First-principles data

compound; case; functional; remark; ¹⁷O QCC (C_Q) [MHz]; ηQ
reduced-density amorphous InGaZnO4 (ρ = 4.75 g cm⁻³); "O atom (bonded to 1 In, 1 Ga and 2 Zn; 3.51 Å from the defect) at interstitial H (charge -1; as a hydroxyl; nearest metals Zn at 2.4 Å, Zn at 2.4 Å, Zn at 2.5 Å, Zn at 2.5 Å and Ga at 2.6 Å)"; r2SCAN meta-GGA; "such values missed their lab check; a learned potential made the glass; it may ionize in a larger cell; metals trap two of the electrons, and in HSE06 such forms are almost never as stable as charge +1; the sign means little, as η is near 1"; 3.31; 0.93